Calculated properties

When AgKP2O6 [P2_1/c] (temperature: 300 K) is calculated with r2SCAN, the lattice thermal conductivity (a) is 0.64 W/(m K), the lattice thermal conductivity (b) is 0.68 W/(m K) and the lattice thermal conductivity (c) is 1.1 W/(m K). When ScAsO3 [C2/c] (temperature: 300 K) is calculated with r2SCAN, the lattice thermal conductivity is 5.4 W/(m K), the isotopically pure lattice thermal conductivity is 5.4 W/(m K), the lattice thermal conductivity in 100 nm grains is 3.5 W/(m K), the lattice thermal diffusivity is 2.3 mm²/s, the isochoric heat capacity is 2.33 MJ/(m³ K) and the heat capacity weighted anharmonic linewidth percent of frequency is 1.8. We ran r2SCAN on Ta2Zr3C5 [R-3m] and found that its rms displacement along one axis at 298 K (Zr) is 0.049 Å, its rms displacement along one axis at 298 K (Ta) is 0.053 Å and its rms displacement along one axis at 298 K (C) is 0.059 Å. We ran r²SCAN + SOC on holes in the valence band of Pt2PdSrO6 [Cmmm] (remark: The undoped crystal's own electrons and holes change the coefficient by 10 μV/K or more up to 10¹⁸ per cm³ at 300 K, up to 10²⁰ at 600 K and up to 10²⁰ at 900 K, and the second set's often at heavier doping and lower temperature too. Those values hang on the gap, and on giving electrons and holes the same relaxation time. r2SCAN usually makes a gap too narrow. HSE06 gives these bands a gap of 1.67 eV) and found that its Seebeck coefficient at 600 K (doping 1e+18 per cm³) is 60 μV/K, its Seebeck coefficient at 600 K (doping 1e+19 per cm³) is 229 μV/K, its Seebeck coefficient at 600 K (doping 1e+20 per cm³) is 368 μV/K and its Seebeck coefficient at 600 K (doping 1e+21 per cm³) is 184 μV/K. We ran r²SCAN+rVV10 on TiRb2P2 [Ibam] (temperature: 600 K) and found that its lattice thermal conductivity within one 100 nm grain (a) is 0.51 W/(m K), its lattice thermal conductivity within one 100 nm grain (b) is 0.40 W/(m K) and its lattice thermal conductivity within one 100 nm grain (c) is 2.0 W/(m K). When BiMnWO6 [Cc] is calculated with r²SCAN+U, the isochoric specific heat at 298 K is 0.319 J/(g K). We ran r²SCAN + SOC on holes in the valence band of HfBaSi3O9 [P-6c2] and found that its Seebeck coefficient at 600 K (doping 1e+18 per cm³) is 766 μV/K, its Seebeck coefficient at 600 K (doping 1e+19 per cm³) is 568 μV/K, its Seebeck coefficient at 600 K (doping 1e+20 per cm³) is 370 μV/K and its Seebeck coefficient at 600 K (doping 1e+21 per cm³) is 175 μV/K. When Rh2O3(II)-type Ga2O3 is calculated with r2SCAN, the electronic permittivity is 4.21, the ionic permittivity is 11.6, the refractive index is 2.05, the birefringence is 0.011, the reflectance below the gap is 0.119 and the electronic polarisability is 5.79 Å³ per formula unit. Measurements on Ga2O3 (C2/m) find a refractive index of 1.92 (at 589 nm). Measurements on Ga2O3 (β, C2/m) find an electronic permittivity of 3.6.